According to GGA-PBEsol, a sheet of WReO6 (+0.5% biaxial strain in its plane) (remark: doubtful) has a WF of 6.70 eV. At the GGA-PBE level, HfPbSiGeO8 (Imm2, #44) shows a hole eff. mass (directional harmonic avg.) of 1.672 m0.